Vanadium on the Al site in alpha-aluminum oxide [R-3c] (charge state 0, 2 unpaired spins, defect concentration 1e20 cm⁻³) was studied in PBEsol (partly with r2SCAN force constants) + T-matrix and Boltzmann transport (remark: the same calculation in r2SCAN missed its lab check; leaves out scattering by the defect's spin or reorientation; sensitive to a small gap between the defect's levels), where its ⟨τph-def⁻¹⟩ at 2 THz (mass difference only) equals 0.069 ns⁻¹, its ⟨τph-def⁻¹⟩ at 3 THz (mass difference only) equals 0.43 ns⁻¹, its ⟨τph-def⁻¹⟩ at 4 THz (mass difference only) equals 1.8 ns⁻¹, its ⟨τph-def⁻¹⟩ at 6 THz (mass difference only) equals 29 ns⁻¹, its ⟨τph-def⁻¹⟩ at 8 THz (mass difference only) equals 57 ns⁻¹ and its ⟨τph-def⁻¹⟩ at 12 THz (mass difference only) equals 27 ns⁻¹. Within HSE06 (partly with r2SCAN force constants) + T-matrix and Boltzmann transport, Se on O's site in monoclinic HfO2 [P21/c] (threefold O site, neutral, Se relaxed off the site, 1e20 defects/cm³) (remark: the same calculation in r2SCAN missed its lab check; the host's anharmonic force constants fit less well than usual) is found to have a ⟨τph-def⁻¹⟩ at 1.5 THz (mass difference only) of 0.19 ns⁻¹, a ⟨τph-def⁻¹⟩ at 2 THz (mass difference only) of 0.82 ns⁻¹, a ⟨τph-def⁻¹⟩ at 3 THz (mass difference only) of 20 ns⁻¹, a ⟨τph-def⁻¹⟩ at 4 THz (mass difference only) of 14 ns⁻¹, a ⟨τph-def⁻¹⟩ at 6 THz (mass difference only) of 28 ns⁻¹ and a ⟨τph-def⁻¹⟩ at 8 THz (mass difference only) of 41 ns⁻¹. Within HSE06 (partly with r2SCAN force constants) + T-matrix and Boltzmann transport, In on the C site (InC) in 3C-silicon carbide [F-43m] (defect conc. 1E20/cm3, q = +1, 2 unpaired e⁻, excl. free-carrier scattering) (remark: the same calculation in r2SCAN missed its lab check on dopants that give free carriers; leaves out scattering by the defect's spin or reorientation; rough, as its electronic state depends on the k-points) is found to have a ⟨τph-def⁻¹⟩ at 2 THz (mass difference only) of 1.1 ns⁻¹, a ⟨τph-def⁻¹⟩ at 3 THz (mass difference only) of 9.2 ns⁻¹, a ⟨τph-def⁻¹⟩ at 4 THz (mass difference only) of 67 ns⁻¹, a ⟨τph-def⁻¹⟩ at 6 THz (mass difference only) of 320 ns⁻¹, a ⟨τph-def⁻¹⟩ at 8 THz (mass difference only) of 85 ns⁻¹ and a ⟨τph-def⁻¹⟩ at 12 THz (mass difference only) of 71 ns⁻¹. La on Zn's site in ZnInGaO4 [R3m] (ordered model, charge +1, no free-carrier scattering, 1e20 defects/cm³) was studied in r2SCAN + T-matrix and Boltzmann transport (remark: this method missed its lab check on dopants that give free carriers; the real, disordered material conducts heat much less well), where its ⟨τph-def⁻¹⟩ at 1.5 THz (mass difference only) equals 1.1 ns⁻¹. Cr on the Ga site (CrGa) in wurtzite gallium(III) nitride [P63mc] (charge state 0, 3 unpaired spins, defect concentration 1e20 cm⁻³) was studied in PBEsol (partly with r2SCAN force constants) + T-matrix and Boltzmann transport (remark: the same calculation in r2SCAN missed its lab check; leaves out scattering by the defect's spin or reorientation; from a small supercell, whose images affect the defect strongly; the force constants are rough; sensitive to a small gap between the defect's levels), where its ⟨τph-def⁻¹⟩ at 1 THz (mass difference only) equals 0.0031 ns⁻¹, its ⟨τph-def⁻¹⟩ at 1.5 THz (mass difference only) equals 0.016 ns⁻¹, its ⟨τph-def⁻¹⟩ at 2 THz (mass difference only) equals 0.053 ns⁻¹, its ⟨τph-def⁻¹⟩ at 3 THz (mass difference only) equals 0.31 ns⁻¹, its ⟨τph-def⁻¹⟩ at 4 THz (mass difference only) equals 1.5 ns⁻¹ and its ⟨τph-def⁻¹⟩ at 6 THz (mass difference only) equals 10 ns⁻¹. Ir on Ge's site in diamond-cubic Ge [Fd-3m] (charge -1, no free-carrier scattering, 1e20 defects/cm³) was studied in r2SCAN + T-matrix and Boltzmann transport (remark: this method missed its lab check on dopants that give free carriers; rough, as its electronic state depends on the k-points), where its ⟨τph-def⁻¹⟩ at 0.5 THz (mass difference only) equals 0.032 ns⁻¹, its ⟨τph-def⁻¹⟩ at 1 THz (mass difference only) equals 0.74 ns⁻¹, its ⟨τph-def⁻¹⟩ at 1.5 THz (mass difference only) equals 10 ns⁻¹, its ⟨τph-def⁻¹⟩ at 2 THz (mass difference only) equals 63 ns⁻¹, its ⟨τph-def⁻¹⟩ at 3 THz (mass difference only) equals 23 ns⁻¹ and its ⟨τph-def⁻¹⟩ at 4 THz (mass difference only) equals 9.4 ns⁻¹.